Crystal, Symmetry, experimental value, Method, Result
KMo4O3N3, P-4m2, -, DFT-PBE, crystal density 6.34 g cm⁻³; energy relative to competing phases 117 meV/atom; E_coh 5.71 eV per atom; N(E_F) 0.26 per eV per atom
calcite lutetium borate, "R-3c, #167", LuBO3 (phase not stated): density 6.9 g/cm³, DFT-PBE, crystal density 6.70 g cm⁻³; E_coh 7.01 eV per atom
YRhAl4 intermetallic, "Cmcm, #63", -, DFT-PBE, crystal density 4.54 g cm⁻³; energy relative to competing phases 73 meV/atom; E_coh 4.61 eV per atom; N(E_F) 0.31 per eV per atom
Na2CuBe3P3 (sodium copper beryllium phosphide), "P63/mmc, #194", -, r2SCAN+rVV10, crystal density 2.79 g cm⁻³; E_coh 3.58 eV per atom
MnTe2 (manganese ditelluride), "I41/amd, #141", MnTe2 (Pa-3): density 6.15 g/cm³ (from lattice constant), DFT-r2SCAN, crystal density 6.08 g cm⁻³; energy relative to competing phases 189 meV/atom; E_coh 2.81 eV per atom; N(E_F) 0.68 per eV per atom
CsTiCl3, Imm2, -, DFT-r2SCAN, crystal density 3.37 g cm⁻³; E_coh 3.91 eV per atom
Ni2MoO6 (nickel molybdenum oxide), "P-31m, #162", -, r2SCAN+U, crystal density 5.90 g cm⁻³; energy relative to competing phases 168 meV/atom; N(E_F) 0.49 per eV per atom
Tl3SbO3, "P31m, #157", -, rev-vdW-DF2, crystal density 7.24 g cm⁻³; energy relative to competing phases 114 meV/atom
Ta2MnB2 (tantalum manganese boride), "P4/mbm, #127", -, DFT-PBE, crystal density 12.93 g cm⁻³; energy relative to competing phases 14 meV/atom; E_coh 7.23 eV per atom; N(E_F) 0.53 per eV per atom
PbPtF6 (lead platinum fluoride), "R-3, #148", "PbPtF6 (BaGeF6 type, R-3m): density 7.98 g/cm³ (powder)", DFT-PBE, crystal density 7.53 g cm⁻³; energy relative to competing phases 21 meV/atom; E_coh 3.71 eV per atom
NaAuI4 (sodium gold iodide), "F222, #22", -, DFT-PBE, crystal density 2.00 g cm⁻³; energy relative to competing phases 47 meV/atom; E_coh 1.99 eV per atom
Ba4TiSiO8, "F222, #22", -, DFT-r2SCAN, crystal density 1.73 g cm⁻³; E_coh 5.64 eV per atom
ReC4N3, "R-3c, #167", -, DFT-r2SCAN, crystal density 5.75 g cm⁻³; energy relative to competing phases 976 meV/atom; E_coh 5.59 eV per atom; N(E_F) 0.03 per eV per atom
MgBeF4, Cmcm, -, DFT-PBE, crystal density 2.70 g cm⁻³; E_coh 4.99 eV per atom
Sc4Ni5Sn4 intermetallic, "P-43m, #215", -, DFT-PBE, crystal density 6.62 g cm⁻³; E_coh 4.68 eV per atom; N(E_F) 0.86 per eV per atom
Hg2ScBr5 (mercury scandium bromide), "C2/m, #12", -, r2SCAN+rVV10, crystal density 5.85 g cm⁻³; E_coh 2.85 eV per atom
L21 YPd2In, -, -, DFT-PBE, crystal density 8.79 g cm⁻³; energy relative to competing phases -21 meV/atom; E_coh 4.30 eV per atom; N(E_F) 0.52 per eV per atom
RaThBr6 (radium thorium bromide), "P-31c, #163", -, r2SCAN+rVV10, crystal density 4.80 g cm⁻³; energy relative to competing phases 89 meV/atom; E_coh 4.20 eV per atom
BiCdO2Cl, P21/m, -, DFT-PBE, crystal density 6.20 g cm⁻³; energy relative to competing phases -44 meV/atom; E_coh 3.40 eV per atom
CrV2O7, C2, -, DFT-r2SCAN, crystal density 3.48 g cm⁻³; energy relative to competing phases 59 meV/atom; E_coh 5.61 eV per atom; N(E_F) 0.07 per eV per atom
CaTi2O4 (calcium titanium oxide), "Cmcm, #63", -, DFT-r2SCAN, crystal density 4.44 g cm⁻³; energy relative to competing phases 32 meV/atom; E_coh 6.49 eV per atom; N(E_F) 0.39 per eV per atom
RbNiMoF6 (rubidium nickel molybdenum fluoride), "F-43m, #216", -, DFT-r2SCAN, crystal density 4.35 g cm⁻³; energy relative to competing phases 45 meV/atom; E_coh 4.39 eV per atom
SrSn3O4 (strontium tin oxide), "P-62c, #190", -, DFT-r2SCAN, crystal density 5.80 g cm⁻³; energy relative to competing phases 72 meV/atom; E_coh 4.70 eV per atom
BaCa(CO3)F2, "P63/mmc, #194", -, DFT-r2SCAN, crystal density 4.25 g cm⁻³; energy relative to competing phases 37 meV/atom; E_coh 5.84 eV per atom
Cs2BaPa2O7 (cesium barium protactinium oxide), "I4/mmm, #139", -, DFT-r2SCAN, crystal density 6.88 g cm⁻³; energy relative to competing phases -57 meV/atom; E_coh 6.31 eV per atom
Li5Nb3O6F3, "P-62m, #189", -, DFT-r2SCAN, crystal density 4.57 g cm⁻³; energy relative to competing phases 48 meV/atom; E_coh 5.55 eV per atom; N(E_F) 0.13 per eV per atom
Rb2SmScTe4, R-3m, -, DFT-PBEsol, crystal density 5.18 g cm⁻³
Na2PdAs2 (sodium palladium arsenide), "Cmcm, #63", -, r2SCAN+rVV10, crystal density 4.50 g cm⁻³; energy relative to competing phases -24 meV/atom; E_coh 3.07 eV per atom
BiMnO3 (bismuth manganite), "P4mm, #99", BiMnO3 (perovskite): density 8.43 g/cm³ (from unit-cell volume), r2SCAN+rVV10, crystal density 8.59 g cm⁻³; E_coh 4.60 eV per atom; N(E_F) 0.13 per eV per atom
Na3Co5O10 (sodium cobalt oxide), "Cm, #8", -, r2SCAN+U, crystal density 4.61 g cm⁻³; energy relative to competing phases 29 meV/atom
LiScMgPt intermetallic, "F-43m, #216", -, DFT-r2SCAN, crystal density 6.60 g cm⁻³; energy relative to competing phases 0 meV/atom; E_coh 3.97 eV per atom; N(E_F) 0.95 per eV per atom
ScNbCo2Sb2 (scandium niobium cobalt antimonide), "I-42d, #122", -, DFT-PBE, crystal density 7.64 g cm⁻³; energy relative to competing phases -173 meV/atom; E_coh 5.05 eV per atom